Calculated properties

According to r2SCAN, an O atom (bonded to 2 Ga; 3.93 Å from the defect) at an O vacancy holding one H (charge -1; as H on metal; the missing O was bonded to 1 In and 2 Zn; nearest metals Zn at 1.2 Å, In at 1.9 Å, Zn at 2.1 Å, Ga at 3.1 Å and Zn at 3.7 Å) in low-density a-InGaZnO₄ model with ρ = 5.53 g·cm⁻³ (remark: not checked against measurements; a learned potential made the glass; metals trap two of the electrons, and in HSE06 such forms are almost never as stable as charge +1; includes a lasting rearrangement of the glass; without the cell's charged background, about 0.2 eV higher per unit of positive charge; with the core hole its sign may differ) has an initial-state contribution to the O 1s binding energy shift from the average over O atoms in the defect-free film of -0.55 eV and an O 1s binding energy shift in the initial-state approximation, relative to the same atom without the defect of 0.30 eV.